According to HSE12, trigonal Cd₂BeSeTe₂ [P3m1, No. 156] has a calculated smallest direct gap of 1.730 eV.